{"compound": "Ge(111) with a monolayer of H (one on each outermost Ge atom)", "system": "etch step (*Ge)3GeH + H2O(g) → (*Ge)3Ge(OH) + H2(g) (H2O replacing H), 1.25 nm² supercell", "method": "r2SCAN+rVV10", "remark": "its k-points omit Γ, so the gap may be too wide", "vacuum-referenced highest occupied eigenvalue of the slab prior to the step [eV]": -4.69, "slab conduction band minimum (CBM) including surface states, relative to vacuum, before reaction [eV]": -3.21, "slab HOMO energy vs. vacuum after reaction, with any gas-phase product removed [eV]": -4.75}
{"compound": "Br-exchanged Si(100)-(2×1):H (one H per dimer atom) with 1.7 H per nm² converted to Br", "system": "surface unit cell of 1.18 nm²", "method": "r2SCAN+rVV10", "remark": "this method missed its lab check on level shifts", "valence band edge of the slab, referenced to the vacuum level [eV]": -5.60, "LUMO level of the slab relative to vacuum [eV]": -4.18}